Crystal & Symmetry & expt. & Method & Result \\
\hline
CoLiF4 & P21/c & - & DFT (PBE) & density 3.48 g/cm³; energy relative to the most stable decomposition products -3 meV/atom; cohesive energy per atom 4.06 eV atom⁻¹ \\
CrCd2O4 & Fd-3m & - & r2SCAN+U & density 6.41 g/cm³; energy relative to the most stable decomposition products 131 meV/atom \\
InNaI4 & I-4 & - & DFT (PBE) & density 3.29 g/cm³; energy relative to the most stable decomposition products 12 meV/atom; cohesive energy per atom 2.22 eV atom⁻¹ \\
FeF3 & P42/mnm & FeF3 (D0_12, R-3c): density 3.52 g/cm³ & r2SCAN+U & density 3.66 g/cm³ \\
Ta2Co3Ir & P-3m1 & - & DFT (PBE) & density 14.96 g/cm³; energy relative to the most stable decomposition products 31 meV/atom; cohesive energy per atom 6.77 eV atom⁻¹; N(E_F) 0.73 per eV per atom \\
CrYBr & P-3m1 & - & r2SCAN+rVV10 & density 4.66 g/cm³; energy relative to the most stable decomposition products 119 meV/atom; cohesive energy per atom 4.05 eV atom⁻¹; N(E_F) 0.29 per eV per atom \\
ReRbN3Cl5 & I4/mmm & - & r2SCAN+rVV10 & density 3.33 g/cm³; energy relative to the most stable decomposition products 34 meV/atom; cohesive energy per atom 3.94 eV atom⁻¹ \\
MoTi4C5 & I4/m & - & r2SCAN meta-GGA & density 5.71 g/cm³; energy relative to the most stable decomposition products 16 meV/atom; cohesive energy per atom 7.07 eV atom⁻¹; N(E_F) 0.28 per eV per atom \\
Ti8ScCl18 & P1 & - & r2SCAN+U+rVV10 & density 2.86 g/cm³; energy relative to the most stable decomposition products 18 meV/atom \\
RhTi7 & C2/m & - & DFT (PBE) & density 5.49 g/cm³; cohesive energy per atom 5.55 eV atom⁻¹; N(E_F) 1.45 per eV per atom \\
Bi2O6NH & Cm & - & optB86b-vdW & density 6.85 g/cm³ \\
Ti2BiNaO6 & P4mm & Na0.5Bi0.5TiO3 (alloy, rhombohedral perovskite, R3c): density 6.01 g/cm³ (ceramic, X-ray density, powder XRD Rietveld) & r2SCAN meta-GGA & density 5.99 g/cm³; energy relative to the most stable decomposition products 60 meV/atom; cohesive energy per atom 5.57 eV atom⁻¹ \\